DFT results

Compound; Symmetry; System; Functional; Remark; Result
BeGeSb2; I-42d; (101) surface plane, half a plane of Sb termination above Be, from the bulk band edges; r²SCAN+rVV10; -; ionization potential 4.33 eV
B6Ge2O16Sr3; P-1; Be(B) defect, Wyckoff position 2i (0.27, 0.74, 0.3); r²SCAN with HSE06 band edges; further charges may be stable; emission width at 300 K (electron capture at charge 0) 0.88 eV
Na2O7Sb4; C2/c; Mg(Na) defect, Δμ at the growth limit of lowest defect ΔHf; r²SCAN with HSE06 band edges; -; "formation energy with Fermi level at valence band top (charge +1) -1.07 eV; formation energy with Fermi level at valence band top (charge 0) 1.78 eV; formation energy with Fermi level at valence band top (charge -1) 5.36 eV"
CaF7P; P-1; neutral v(F) defect, 2i, frac. coords. 0.43 0.57 0.31, μ_F at the F-rich limit; r2SCAN; -; defect formation energy 5.16 eV
wurtzite gallium nitride; -; Ga(i)–Fe(Ga) pair; r2SCAN; Fe_Ga–Ga_i(+1) has rearranged away from the named sites; binding energy (positive if they attract) (Fe_Ga(0) + Ga_i(+1) → Fe_Ga–Ga_i(+1)) 3.34 eV
Sm2O2CN2; P-3m1; Mg substitutional on Sm; r²SCAN with HSE06 band edges; "further charges may be stable; 4f levels left out"; "transition level above valence band (0/-1) 0.98 eV; transition level below conduction band (0/-1) 4.07 eV"
MgSnN2; Pna21; (010) surface, ending in MgSnN2 over MgSnN2, pattern: 2 of 2 that end so, from the bulk band edges; HSE06; -; ionization potential 6.00 eV
ZrAuZnSn; Pmmm; (111) surface, ending in ZrAuZnSn over ZrAuZnSn; r2SCAN; -; "outer atoms move out from slab middle (Zr) -0.19 Å; outer atoms move out from slab middle (Au) -0.09 Å; outer atoms move out from slab middle (Zn) -0.06 Å; outer atoms move out from slab middle (Sn) 0.34 Å"
AsI6MgRb; P312; v(I) defect; HSE06; -; "transition level above valence band (+1/0) 1.69 eV; transition level below conduction band (+1/0) 1.53 eV; transition level above valence band (0/-1) 2.27 eV; transition level below conduction band (0/-1) 0.95 eV"
tin monoxide; P4/nmm; vanadium diffusing interstitially, tetragonal, 2+ charge state, unpaired electrons: 3; r2SCAN; -; "migration barrier (within the (0 0 1) plane) 1.46 eV; upper bound on the migration barrier (in all three dimensions) 1.74 eV"
KPr(SO4)2; P-1; (010) surface, ending in O over O and K, from the bulk band edges; HSE06; 4f levels left out; electron affinity 0.96 eV
yttrium oxyfluoride; Pnma; O(i) defect, Δμ at the growth limit of lowest defect ΔHf; r²SCAN with HSE06 band edges; -; "formation energy with Fermi level at valence band top (charge +2) 0.64 eV; formation energy with Fermi level at valence band top (charge +1) 1.49 eV; formation energy with Fermi level at valence band top (charge 0) 2.45 eV; formation energy with Fermi level at valence band top (charge -1) 4.61 eV; formation energy with Fermi level at valence band top (charge -2) 6.32 eV"